optB88-vdW//rev-vdW-DF2 run on the reaction Ru(acac)3* → Ru(CH3C(O)CHC(CH2)O)(acac)2* + H* on Ru(0001) precovered with 3.8 NH per nm², 1.59 nm² cell, acac: acetylacetonate (remark: the same calculation in rev-vdW-DF2 missed its lab check on clean surfaces' barriers) finished: activation barrier relative to the adsorbed reactant = 0.25 eV, coverage-induced shift of the transition-state energy from its clean-surface value, both relative to the gas phase = 0.90 eV
r²SCAN+rVV10//rev-vdW-DF2 run on elementary step SiHCH3* + * → SiCH3* + H* on Mo(110) (remark: the same calculation in rev-vdW-DF2 missed its lab check; the saddle is mainly another motion than the bond's breaking) finished: activation barrier relative to the adsorbed reactant = 0.27 eV